First-principles data

Ge5Sb3 [Pm-3m] by AM05 -> E_f 0.2 eV per atom
Ti4La2SrBaO12 [I4/mmm, no. 139] by r²SCAN -> E_f -3.6 eV per atom
GaPd2Sr2 [Immm, no. 71] by r2SCAN+rVV10 (remark: doubtful: it includes the strain energy of another functional's geometry) -> E_f -0.7 eV per atom
AlInAsSb [Pmn21, no. 31] by rSCAN (remark: doubtful: it includes the strain energy of another functional's geometry) -> E_f -0.3 eV per atom
MoLuN3 [R3c, no. 161] by vdW-DF-cx (remark: doubtful: it includes the strain energy of another functional's geometry) -> E_f -1.3 eV per atom
Rh3Mg2Si [Cmmm, no. 65] by HSE (remark: doubtful: it includes the strain energy of another functional's geometry) -> E_f -0.9 eV per atom
AgZn2MgCu14Ca6 [R3m, no. 160] by r²SCAN -> E_f -0.1 eV per atom
potassium hexafluoroosmate(V) [R-3, no. 148] by GGA-PBEsol -> E_f -2.2 eV per atom
K3BP2 [C2/c, no. 15] by PET-OMat-S+D3(BJ) (machine-learned potential) -> E_f -0.4 eV per atom
Zn4SeS2Te [I-4, no. 82] by GGA-PBEsol -> E_f -0.7 eV per atom
Ag3Pd2Pt [P-3m1, no. 164] by r2SCAN+SOC (remark: doubtful: it includes the strain energy of another functional's geometry) -> E_f 0.0 eV per atom
CdPdY [P-62m, no. 189] by GGA-PBEsol -> E_f -0.7 eV per atom
La2AgF8 [C2/m] by SevenNet-l3i5 (machine-learned potential) -> E_f -3.3 eV per atom
ordered WTe0.75S1.25 [Pm, no. 6] by PET-MAD-S 1.6 (machine-learned potential) (remark: doubtful: it includes the strain energy of another functional's geometry) -> E_f -0.6 eV per atom
Pt4Pd4Zn [I4/mmm] by vdW-DF2 (remark: doubtful: it includes the strain energy of another functional's geometry) -> E_f 0.0 eV per atom
Ta2NbP [Cmcm] by PET-OMAD-S (machine-learned potential) -> E_f -0.6 eV per atom
GaCuPdLa [R3m, no. 160] by AM05 (remark: doubtful: it includes the strain energy of another functional's geometry) -> E_f -0.5 eV per atom
CrMo8W2 [C2/m, no. 12] by MACE-MPA-0 (machine-learned potential) -> E_f 0.0 eV per atom
Al4GaInSbAs5 [Cm, no. 8] by PET-OMAD-S (machine-learned potential) -> E_f -0.3 eV per atom
Al2WTi3C2 [P3m1, no. 156] by HSE (remark: doubtful: it includes the strain energy of another functional's geometry) -> E_f -0.7 eV per atom
W5V3 [P4/mmm, no. 123] by GAM (remark: doubtful: it includes the strain energy of another functional's geometry) -> E_f -0.1 eV per atom
GaBiSe3 [P21/m, no. 11] by r²SCAN -> E_f -0.5 eV per atom
Ir2SbAsTe2 [P21, no. 4] by DFT-LDA (remark: doubtful: it includes the strain energy of another functional's geometry) -> E_f -0.4 eV per atom
La2AsSe [P4/mmm, no. 123] by GGA-PBEsol -> E_f -1.8 eV per atom